PBEsol on rescaled r2SCAN geometries gives interstitial N paired with Ti substituting for Cu in Cu (Fm3̄m, No. 225) (supercell, N_sites = 108) (remark: not checked against measurements; only an order of magnitude, with no vibrational entropy) a log10 of the equilibrium pairing constant (the pairs' concentration over the product of the lone atoms', all per host atom, in dilute solution at 100 °C) of 19.8 and a log10 of the equilibrium pairing constant (the pairs' concentration over the product of the lone atoms', all per host atom, in dilute solution at 400 °C) of 11.3.